r2SCAN gives cubic GaPtMn [F-43m, No. 216] a bulk modulus of 118 GPa.
r2SCAN gives monoclinic SiO<sub>3</sub> [C2/c, No. 15] a bulk modulus of 51 GPa.
r2SCAN predicts that monoclinic Au<sub>2</sub>Zn<sub>2</sub>CuAgSi<sub>2</sub>Te<sub>8</sub> [P2, No. 3] has a bulk modulus of 54 GPa.
r²SCAN+rVV10 gives GaAl2Si4As3 [R3m] a bulk modulus of 84 GPa.
r²SCAN+rVV10 gives rhombohedral PtBa<sub>4</sub> [R-3m, No. 166] a bulk modulus of 13 GPa.
r2SCAN predicts that monoclinic Mo<sub>5</sub>TaHgY<sub>9</sub>O<sub>32</sub> [P2, No. 3] has a bulk modulus of 115 GPa.
r2SCAN predicts that orthorhombic Al<sub>3</sub>Ba [Cmcm, No. 63] has a bulk modulus of 48 GPa.
r²SCAN+U predicts that rhombohedral Mo<sub>7</sub>Nd<sub>7</sub>O<sub>30</sub> [R-3, No. 148] has a bulk modulus of 134 GPa.
r2SCAN predicts that cubic Al<sub>2</sub>Au<sub>2</sub>Ba<sub>3</sub>O<sub>5</sub> [I2<sub>1</sub>3, No. 199] has a bulk modulus of 77 GPa.
r2SCAN predicts that cubic Sn<sub>4</sub>Mn [Im-3m, No. 229] has a bulk modulus of 54 GPa.
r²SCAN+rVV10 gives marcasite-type OsTe<sub>2</sub> a bulk modulus of 135 GPa.
r2SCAN predicts that V2RuSi [P4122] has a bulk modulus of 246 GPa.